First-principles data

Task: estimate the r2SCAN result for fluorite-type CoSi<sub>2</sub>(111) (Si termination) annealed after random deposition of 8.2 hydrogen atoms per nm² (mean of 2 samples, cut with its top layer 0.77 Å above the next (Co) layer, 147 Å² surface cell).
Answer: average Co-H bonding distance, added atoms to substrate atoms 1.59 Å and average Si-H bonding distance, added atoms to substrate atoms 1.66 Å